Calculations on Mg3SbAs5 [Cc] with r2SCAN yield an enthalpy of mixing ΔH_mix from the Cmce end members MgSb2 and MgAs2 of 16.12 meV atom⁻¹. Calculations on Mg2Sb3As [Cm] with HSE06 (remark: doubtful: it includes the strain energy of another functional's geometry) yield an enthalpy of mixing ΔH_mix from the Cmce end members MgSb2 and MgAs2 of 8.986 meV atom⁻¹.